Computed values

Within r²SCAN+U, LiMnF4 (space group P21/c) is found to have a D_calc of 3.50 g/cc and an energy above the lowest-energy combination of other phases of -17 meV per atom.
POCl2F (space group P21/c) was studied in r²SCAN+D4, where its D_calc equals 2.14 g/cc and its energy above the lowest-energy combination of other phases equals 10 meV per atom.
Na3AuTe2 (space group R-3c) was studied in DFT (r2SCAN), where its D_calc equals 4.62 g/cc, its energy above the lowest-energy combination of other phases equals -29 meV per atom and its atomization energy per atom equals 2.76 eV per atom.
FeNi4Al3 (space group Im-3m) was studied in DFT-PBE, where its average volume per atom equals 11.9 Å³ per atom.
CsNaF2 (space group Cmcm) was studied in hybrid DFT (HSE06), where its calculated minimum direct band gap equals 7.76 eV.
low-cristobalite gallium(III) phosphate was studied in DFT (r2SCAN), where its D_calc equals 3.27 g/cc and its atomization energy per atom equals 5.24 eV per atom. In the lab, it shows a density of 3.26 g/cm³ (orthorhombic (pseudotetragonal), metastable modification, X-ray density).
Cs2ZrO3 (cesium metazirconate) (space group Cmcm) was studied in hybrid DFT (HSE06), where its calculated bandgap energy equals 5.40 eV.
YCoGa2 (space group Cmcm) was studied in DFT (r2SCAN), where its average volume per atom equals 17.1 Å³ per atom.
CsAuGa (space group P21/c) was studied in DFT (r2SCAN), where its D_calc equals 5.65 g/cc, its energy above the lowest-energy combination of other phases equals 231 meV per atom and its atomization energy per atom equals 2.43 eV per atom.
Within hybrid DFT (HSE06), spinel MnFe2O4 (space group Fd-3m) is found to have a maximum atomic magnetic moment μ_max of 4.03 Bohr magnetons, a μ0M of 0.76 T and an energy advantage of parallel spin alignment over the best alternative arrangement of -163 meV per magnetic atom. In the lab, it shows an ordered moment of 4.6 μB (spinel, for Mn, 4.2 K, tetrahedral A-site average, about 81% Mn, rest Fe, neutron diffraction) and a saturation magnetisation of 0.515 T (spinel, 290 K).
RbCrS (space group P4/nmm) was studied in DFT (r2SCAN), where its D_calc equals 3.02 g/cc, its energy above the lowest-energy combination of other phases equals 131 meV per atom, its atomization energy per atom equals 3.21 eV per atom and its N(EF) equals 0.50 per eV per atom.
NaEuMo2O8 (sodium europium double molybdate) (space group P-3m1) was studied in DFT (r2SCAN), where its E_form equals -2.39 eV per atom.